Computed values

ωB97X-D3(BJ) run on gaseous NbBr⁻, sextet, anion of: niobium monobromide (remark: a ground state's spin is unsure) finished: d(Nb–Br) = 2.602 Å
ωB97X-D3(BJ) run on the product complex of the gas-phase ligand exchange NbBr5 + Al(CH3)2Cl → NbBr4Cl + Al(CH3)2Br, singlet finished: length of the Nb–Br bond that is cleaved in the reaction = 2.70 Å, Mayer bond order of the Nb–Br bond broken in the reaction = 0.66, length of the Al–Cl bond that is cleaved in the reaction = 4.04 Å, Mayer bond order of the Al–Cl bond broken in the reaction = 0.00, Nb-Cl bond distance (bond that forms during the reaction) = 2.29 Å, Mayer bond order of the new Nb–Cl bond made by the reaction = 1.22
ωB97X-D3(BJ) run on post-reaction complex of the ligand exchange NbBr5 + AlH(CH3)2 → NbHBr4 + Al(CH3)2Br in the gas phase, singlet state finished: length of the Nb–Br bond that is cleaved in the reaction = 2.70 Å, Mayer bond order of the Nb–Br bond broken in the reaction = 0.65, length of the Al–H bond that is cleaved in the reaction = 2.90 Å, Mayer bond order of the Al–H bond broken in the reaction = 0.00, Nb-H bond distance (bond that forms during the reaction) = 1.71 Å, Mayer bond order of the new Nb–H bond made by the reaction = 0.92